DFT results

Ba3Sc2O6 [I4/mmm]
functional: optB86b-vdW
density: 5.43 g/cm³
energy above competing phases: -10 meV/atom